Simulation summary

Crystal & Symmetry & System & Theory & Remark & Result \\
\hline
gas-phase conversion of SiH(CH$_3$)$_3$ to SiH$_2$(CH$_3$)$_2$ via protonolysis by H$_2$ with release of CH$_4$ & - & - & r2SCAN-D4//ωB97X-D3(BJ) & - & heat of reaction ΔH at 298 K -10.5 kJ mol⁻¹ \\
zircon (ZrSiO$_4$) & - & vacant silicon site (VSi), spin-polarized, total moment 1 μB at charge state -1 and 0 μB at charge state -2, not the lowest-energy structure but a metastable one at charge state -2 & DFT-r2SCAN & one charge is never the lowest (negative U); such values missed their lab check & relaxation energy in charge state -1, from the equilibrium geometry of charge state -2 1.80 eV; relaxation energy in charge state -2, from the equilibrium geometry of charge state -1 1.69 eV \\
hexagonal GaN & - & nitrogen-iron pair ($\mathrm{N_{i}}$–$\mathrm{Fe_{Ga}}$), spin-polarized, total moment 3 μB at charge state +1 and 4 μB at charge state 0, not the lowest-energy structure but a metastable one at charge state +1 & DFT-r2SCAN & may be a broken-symmetry spin state; such barriers missed their lab check, and real ones can be far lower & classical thermal barrier for electron capture from the 1D configuration-coordinate model, starting charge state +1 0.34 eV; Marcus barrier for conduction-band electron capture by the +1 charge state 0.36 eV; height of the crossing point above the initial-state minimum in the configuration coordinate diagram, hole capture at q = 0 0.12 eV; Marcus activation energy for hole capture by the defect in charge state 0 0.09 eV \\
gaseous OsS & - & name: osmium monosulfide & binary-encounter-Bethe (BEB) theory on G0W0 levels//ωB97X-D3(BJ) & not checked against measurements & electron-impact total ionization cross section (TICS) at 10 eV 0.500 Å²; electron-impact total ionization cross section (TICS) at 12 eV 1.58 Å²; electron-impact total ionization cross section (TICS) at 15 eV 3.58 Å²; electron-impact total ionization cross section (TICS) at 20 eV 6.13 Å²; electron-impact total ionization cross section (TICS) at 30 eV 9.07 Å²; electron-impact total ionization cross section (TICS) at 50 eV 10.8 Å² \\
O vacancy with one H inside, in amorphous InSnO (cation ratio In:Sn = 1:1) & - & +1 charge state, H–Sn and H–In bond lengths 1.90 and 2.05 Å, shortest H···O distance 2.58 Å & DFT-r2SCAN & a learned potential made the glass; this method's wavenumbers just missed their lab check & highest H vibrational frequency in the harmonic approximation 1264 1/cm; Bader charge of the hydrogen atom -0.45 e \\
monoclinic InGaZnO$_4$ & No. 10 & nitrogen-nitrogen pair (NO–NO), Ga and Zn ordered in rows, charge +1, spin 1/2, on the O site with 2 Ga and 2 Zn at a mean 1.99 Å and the O site with 2 Ga and 2 Zn at a mean 1.99 Å, about C2h symmetry, nucleus: Zn with 4 O at 1.97 to 2.25 Å and 1 N at 2.29 Å, 2.29 Å from the atom with the most spin, mean of 4 alike & PBEsol on HSE06 geometries & - & quadrupole coupling constant of ⁶⁷Zn 17.5 MHz; Voronoi spin population of the atom 0.029 electrons \\
interstitial O near the interface of orthorhombic HfO2(100) on amorphous SiO2 & - & 5.6 Å into the orthorhombic HfO2 from interface 2, bonded to 3 Hf + 1 O at charge 0, bonded to 3 Hf at charge -2 & DFT-r2SCAN & one site in one model; the same calculation in HSE06 missed its lab check & disproportionation energy U_eff for 2 D^q → D^(q+1) + D^(q−1), q = -1 -0.71 eV \\
SrZrO$_3$ (perovskite, 8 f.u. cell, 1 Ta in place of Zr, 1 N in place of O) & - & lowest-energy config. found, stress = 0, SG P1, pseudocubic a ≤ b ≤ c & DFT-PBEsol & the same calculation in r2SCAN+rVV10 missed its lab check; the cell is polar, so this may be a frozen ferroelectric's response & soft-mode frequency (E ∥ a) 200 1/cm; soft-mode frequency (E ∥ b) 191 1/cm; soft-mode frequency along the c axis 214 1/cm; soft-mode fraction of the ionic dielectric constant along a 0.21; b-axis soft-mode contribution normalized to the b-axis ionic dielectric constant 0.14; Δε$_{soft}$/ε$_{ion}$ along c 0.09 \\
reaction of H$_3$O⁺(aq) with the CdTe model cluster Cd(OH)(H$_2$O)$_2$-TeH that hydrolyzes the Cd–Te bond & - & with 3 extra water molecules treated explicitly, 1 mol L⁻¹ etchant, via hydrolysis & LC-ωPBE-D3(BJ)/SMD//B3LYP-D4 & this method missed its lab check; the change with temperature is unreliable; the metal has fewer neighbors than in many solids, so may react far more easily than its film; the metal may hold too few waters; ωB97M-V's barriers on metals are below measured ones & base-10 logarithm of the per-bond Eyring rate in s⁻¹ at 80 °C and an etchant concentration of 1 mol L⁻¹ 5.8; base-10 logarithm of the per-bond Eyring rate in s⁻¹ at 160 °C and an etchant concentration of 1 mol L⁻¹ 7.6 \\
freestanding ZrO$_2$ membrane with (010) faces and 5 cation layers, derived from the monoclinic P21/c polymorph & - & pristine surface & r2SCAN+rVV10 & not checked against measurements & CN_eff (cation layer 1 from the surface, two-face average) 5.2; CN_eff (cation layer 2 from the surface, two-face average) 6.5; CN_eff (cation layer 3 from the surface, two-face average) 6.6 \\
Te-doped GaAlAs$_2$ (P-4m2, 3.12% of As sites substituted, 6.8×10²⁰ cm⁻³) & - & ordered alloy phase, periodic dopants in the neutral charge state, undoped r2SCAN lattice vectors, spin-orbit effects omitted & DFT-r2SCAN & not checked against measurements & energy of the zone-centre electron valley measured from the conduction-band edge, without doping 0.074 eV; doping-induced change in the conduction valley offset E$_Γ$ − E$_c$ 0.002 eV; E$_C$ at 0.94 of ΓM minus E$_{CBM}$ (undoped host) 0.304 eV; shift on doping of the conduction valley located 0.94 of the way from Γ to M relative to the conduction band minimum -0.019 eV \\
GeH(GeH$_3$)$_2$-GeH$_3$ + ClO⁻ reaction (aqueous Ge-Ge oxidation, cluster model of Ge) & - & 3 extra explicit waters, c(etchant) = 1 mol/L, oxidation in one step & PBE0-D3(BJ)/SMD//B3LYP-D4 & this method missed its lab check & free energy of the pre-reaction complex with respect to the isolated reactants at 25 °C 25.9 kJ mol⁻¹; Gibbs energy of the transition state relative to the separated reactants (2 Ge-O bonds form, Ge-Ge breaks and O-Cl breaks, 25 °C) 110.1 kJ/mol; ΔG(separated reactants → product complex) at 25 °C -275.8 kJ mol⁻¹ \\
OH-terminated α-cristobalite SiO$_2$(101) with 4.9 single Si-OH groups per nm² & - & band of the bend of OH bonded to Si (mixed with the Si-O stretch of OH bonded to Si; motion of the slab's own bonds; one mode per cell) at the reacting site before the step O-MoCl4* + H2S → O-MoCl3(SH)* + HCl (earlier: MoCl5 binds at O-H and loses Cl as HCl), 1.6 nm² supercell & rev-vdW-DF2 & not checked against measurements & integrated IR absorption intensity per cell, polarised along the surface normal 5.3 km/mol \\
S/Ag(111) with 4.6 S atoms nm⁻² adsorbed on the originally clean surface & - & surface unit cell of 0.86 nm² & r2SCAN+rVV10 & a rebuilt layer, which a real surface needn't reach; from a provisional projection & avg. ICOHP (Ag–Ag back bonds, intact), before modification, surface Ag binding 1 added S -0.61 eV; bond-averaged ICOHP for intact back bonds from surface Ag with 1 added S to neighboring Ag, after modification -0.58 eV \\
bare Cu$_2$O(111) surface & - & N atom (in C8H21N2Si; bonded to H, C and Si; donating an H bond to O) of reacted SiH2(NHtBu)2 (split into C8H21N2Si (on Cu and O) and OH (with O from the slab, with no bond to the surface)), surface concentration Γ = 0.81 nm⁻² & HSE06 ΔSCF on r2SCAN+rVV10 geometries & its lab check passed, but had no case like this; another termination may be more stable; the surface is metastable, as it has a lower form; includes a rearrangement of the slab; other products may be lower & N 1s binding energy (referenced to the vacuum level of the adsorbate-free surface, calibrated to one measured line) 403.65 eV \\
Si(111), with one OH on each top Si atom & - & ordered monolayer of the aminosilane C14H16F17NSi (O-H* + R-SiMe2(NMe2) → O-SiMe2R* + HNMe2, R = 1H,1H,2H,2H-perfluorodecyl), 2.23 molecules/nm², 2 per cell & BEEF-vdW on rev-vdW-DF2 geometries & not checked against measurements & per-molecule reaction energy ΔE$_r$ (from the uncoated surface and gaseous reactant, ΔE$_r$ < 0 favorable) -1.50 eV \\
monoclinic HfO$_2$ & - & copper-nitrogen pair ($\mathrm{Cu_{i}}$–$\mathrm{N_{O}}$), charge -1, spin 1/2, on the O site with 4 Hf at a mean 2.20 Å, about C1 symmetry, nucleus: Cu with 3 O at 1.97 to 2.24 Å, 1 N at 2.11 Å and 6 Hf at 2.63 to 2.82 Å, part of the defect and with the most spin & r2SCAN on HSE06 geometries & this charge is never the stable one & Voronoi spin population of the atom 0.266 electrons \\
β-Si3N4(0001) with 6.0 Si-H and 6.0 NH per nm² & - & surface Si atom (bonded to 3 N, and to O of the adsorbate; 0.2 Å below the adsorbate-free surface's top heavy atom) beside reacted O2 (turned into HO2 (with H from the slab, on Si)), surface concentration Γ = 0.67 nm⁻² & PBEsol ΔSCF on r2SCAN+rVV10 geometries & its lab check passed, but had no case like this; other products may be lower & Si 2p3/2 binding energy (referenced to the vacuum level of the adsorbate-free surface, calibrated to one measured line) 105.76 eV; Si 2p3/2 BE shift from the substrate signal 0.25 eV \\
reaction Zr(N(CH3)2)4* + H* → Zr(N(CH3)2)3* + HN(CH3)2* on Al-terminated D023-ZrAl3(110) & - & - & optB88-vdW//rev-vdW-DF2 & this method puts whole depositions too far uphill & ΔE$_r$ (each adsorbed species calculated separately) -0.34 eV \\
Cl-modified Al(110) (13.3 Cl nm⁻² added to the bare surface) & - & recoil ejection of AlCl from the surface, kick along the outward normal to the group fragment of 1 Al and 1 Cl as a whole with ligands that it shared with its neighbours, which has 6 Al-Al and 1 Cl-Al bonds to the surface and whose Al lies 5.69 Å below the highest atom, 0.90 nm² cell at 0 K, one trajectory after a recoil of 6.039 eV, the departing fragment being the kicked atoms with any ligands that hung on them, less any that have broken away & r2SCAN molecular dynamics & may be off, as the trajectory didn't conserve energy well & rise of the departing fragment at a time of 202.88 fs 3.51 Å; rise of the departing fragment at a time of 245.74 fs 4.04 Å; rise of the departing fragment at a time of 311.96 fs 4.52 Å; rise of the departing fragment at a time of 397.67 fs 5.00 Å; rise of the departing fragment at a time of 471.69 fs 5.52 Å; rise of the departing fragment at a time of 534.02 fs 6.00 Å \\
gaseous TaCl3(OMe) & - & name: trichloro(methoxo)tantalum & binary-encounter-Bethe (BEB) theory on G0W0 levels//ωB97X-D3(BJ) & not checked against measurements & ionization rate constant K$_{iz}$ for Maxwellian electrons at T$_e$ = 2 eV 6.2e-16 m³/s; ionization rate constant K$_{iz}$ for Maxwellian electrons at T$_e$ = 3 eV 4.4e-15 m³/s; ionization rate constant K$_{iz}$ for Maxwellian electrons at T$_e$ = 5 eV 2.8e-14 m³/s; ionization rate constant K$_{iz}$ for Maxwellian electrons at T$_e$ = 10 eV 1.4e-13 m³/s \\
the reaction Ni(Me-amd)2* → Ni(Me-amd)* + Me-amd* on Ni/Si-terminated NiSi(111) precovered with 5.2 Cl per nm² & - & 1.54 nm² cell, Me-amd: N,N'-dimethylacetamidinate & harmonic transition-state theory on rev-vdW-DF2 & this method missed its lab check on clean surfaces' barriers; the layer rearranges into a higher form than its reference, and a lower one may exist; the saddle has no imaginary mode on a rigid slab; the surface itself rearranges; the search may have missed a lower arrangement of the layer; may be too fast, as any rise to the separated fragments isn't counted & 200 °C forward rate constant, log10(k/s⁻¹) 11.5; 300 °C forward rate constant, log10(k/s⁻¹) 11.7; 400 °C forward rate constant, log10(k/s⁻¹) 11.9 \\
step CH$_2$C(CH)N* → CH$_2$CN* + CH* on the (001) surface of η2-CuAl (b < c < a) with Al/Cu termination & - & - & harmonic transition-state theory on optB88-vdW//rev-vdW-DF2 & the same calculation in rev-vdW-DF2 missed its lab check on barriers; the surface itself rearranges & 200 °C forward rate constant, log10(k/s⁻¹) -0.6; 300 °C forward rate constant, log10(k/s⁻¹) 1.9; 400 °C forward rate constant, log10(k/s⁻¹) 3.7 \\
orthorhombic ZrSi$_2$ & No. 63 & nitrogen displaced off-center from the silicon lattice site, Wyckoff 4c site of Si, shortest interatomic distance 2.39 Å (to Si) & RPBE & not checked against measurements; only metastable, as the same atoms are lower as a pair & formation energy relative to the most stable N site in the extreme Zr-rich limit, where a native defect has zero formation energy 0.12 eV; formation energy relative to the most stable N site in the extreme Si-rich limit, where a native defect has zero formation energy 2.11 eV; defect formation energy relative to the lowest-energy N site, with chemical potentials halfway between their extremes 0.12 eV \\
β-Ga$_2$O$_3$ & - & oxygen-tin pair ($\mathrm{O_{i}}$–$\mathrm{Sn_{Ga}}$), charge 0, spin 1/2, on the Ga site with 6 O at a mean 2.00 Å, about C1 symmetry, nucleus: Sn with 7 O at 2.04 to 2.20 Å, part of the defect, 2.2 Å from the atom with the most spin & PBEsol on HSE06 geometries & this charge is never the stable one & Voronoi spin population of the atom -0.005 electrons \\
clean Mo(110) & - & band of the rock of CH2 bonded to C and two Mo (mixed with the twist of CH2 bonded to C and two Mo; one mode per cell) at the reacting site after the step Et* → CH2=CH2* + H* (earlier: Et is adsorbed alone), 1.1 nm² supercell & DFT-PBEsol & not checked against measurements; the product may have lower forms & integrated IR absorption intensity per cell, polarised along the surface normal 0.2 km/mol \\
reaction AlH2(Me-amd)* → AlH(Me-amd)* + H* on Co(0001) & - & Me-amd: N,N'-dimethylacetamidinate & r2SCAN+rVV10//rev-vdW-DF2 & this method puts whole depositions too far uphill & ΔE$_r$ (each adsorbed species calculated separately) -0.87 eV \\
In-Ga-Zn oxide (amorphous, 2:1:3 metal atomic ratio) & - & O atom (bonded to 1 In and 3 Zn; 3.22 Å from the defect) at an O vacancy (charge 0; the missing O was bonded to 2 In, 1 Ga and 1 Zn; nearest metals In at 1.7 Å, Zn at 1.9 Å, Ga at 2.1 Å, In at 2.7 Å and Zn at 3.7 Å) & HSE06 on r2SCAN geometries & such values missed their lab check; a learned potential made the glass & ¹⁷O quadrupolar coupling constant C_Q 2.40 MHz \\
Sb2Te3 & - & recoiling Te atom, tetradymite structure, bonded to 3 Sb, 140-atom cell at 0 K, at r2SCAN+rVV10's lattice, kicked about 3° off the line of one of its bonds, away from that neighbour, 86° from pointing at a bonded neighbour, 122° from the c axis, on a line that passes 1.2 Å from the Te atom 3.7 Å ahead, one trajectory after a recoil of 11.9 eV & r2SCAN molecular dynamics & - & recoil atom kinetic energy after 78.66 fs 2.40 eV; recoil atom kinetic energy after 121.04 fs 0.74 eV; recoil atom kinetic energy after 180.47 fs 0.31 eV; recoil atom kinetic energy after 262.97 fs 0.14 eV; recoil atom kinetic energy after 397.97 fs 0.21 eV; recoil atom kinetic energy after 592.97 fs 0.19 eV \\
the second intermediate in the aqueous cleavage of the Si-O bond of SiF3-OSiH3 (a cluster model of SiO2) by H3PO4 & - & 6 further explicit waters, etchant at 1 mol/L, associative path; at this point: adduct & B3LYP-D4/C-PCM & - & d(Si–O) for the bond to the leaving group 1.746 Å \\
zinc blende GaP & - & vacancy-arsenic pair (VP–AsP), most stable configuration on the diffusion path & DFT-HSE06 & not checked against measurements & relaxation volume at charge +1, Fermi level at the top of the valence band -1.4 Å³; trace of the relaxation volume tensor for q = +1, E$_F$ at the CBM -4.6 Å³ \\
bare Pt(111) & - & ordered monolayer of the phosphonic acid C4H11O3P (R-PO(OH)2 → RPO3H* + ½ H2, R = butyl) & BEEF-vdW on rev-vdW-DF2 geometries & not checked against measurements; a small difference, which magnifies errors & energy change per molecule added on taking the packing density from 3.75 to 4.28 per nm² (negative if energy is released) 0.0 eV \\